Simulation summary

Task: estimate the GGA-PBEsol result for Co1 Pt6 Rh2 Sc3 (space group C2/m, #12) (-3.6% (001) biaxial strain, out-of-plane dimension fixed).
Answer: magnetic moment 0.07 μB per atom